First-principles data

r²SCAN+rVV10 gives sodium palladium aluminum oxide (NaPd$_{2}$AlO$_{6}$) in C2/m, #12 a G of 43.8 GPa and a Young's modulus of 109 GPa.

DFT (r2SCAN) gives VMnRhGa in I-4m2 a G of 62 GPa and a Young's modulus of 164 GPa.

DFT-PBE predicts that intermetallic HfNbMo in P4$_{1}$22, #91 has a G of 56 GPa and a Young's modulus of 151 GPa.

DFT (r2SCAN) predicts that calcium lead oxide (Ca$_{2}$PbO$_{4}$) in Pbam, #55 has a G of 59 GPa and a Young's modulus of 152 GPa.

DFT (r2SCAN) predicts that intermetallic Ru$_{2}$Al$_{3}$ in P$\bar{3}$m1, #164 has a G of 75 GPa and a Young's modulus of 194 GPa.

DFT (r2SCAN) predicts that manganese copper germanide (MnCuGe) in P3m1, #156 has a G of 34.6 GPa and a Young's modulus of 92.7 GPa.

DFT (r2SCAN) predicts that PbAu2O2 in C2/c has a G of 18 GPa and a Young's modulus of 50 GPa.

DFT (r2SCAN) predicts that V3Rh5 in Amm2 has a G of 117 GPa and a Young's modulus of 304 GPa.

DFT-PBE gives vanadium rhenium boride (V$_{3}$ReB$_{4}$) in Pmm2, #25 a G of 218 GPa and a Young's modulus of 525 GPa.

r²SCAN+rVV10 predicts that rubidium titanium chloride (RbTiCl$_{3}$) in P$\bar{6}$m2, #187 has a G of 13 GPa and a Young's modulus of 33 GPa.

DFT (r2SCAN) predicts that silver osmium fluoride (AgOsF$_{6}$) in R$\bar{3}$, #148 has a G of 6 GPa and a Young's modulus of 16 GPa.

DFT (r2SCAN) gives calcium rhodium beryllium germanide (CaRh$_{4}$Be$_{2}$Ge$_{2}$) in I4/mmm, #139 a G of 69.5 GPa and a Young's modulus of 179 GPa.

DFT-PBE predicts that lutetium tantalum tungsten silicide (Lu$_{2}$TaW$_{2}$Si$_{4}$) in P2$_{1}$/c, #14 has a G of 106.6 GPa.

r²SCAN+rVV10 predicts that Ba2HgBi6 in Fm-3m has a G of 5 GPa and a Young's modulus of 14.4 GPa.

DFT (r2SCAN) gives SrMn2Si2 in I4/mmm a G of 60 GPa and a Young's modulus of 140 GPa.

r²SCAN+rVV10 predicts that CsNO2 in P3121 has a G of 3 GPa and a Young's modulus of 10 GPa.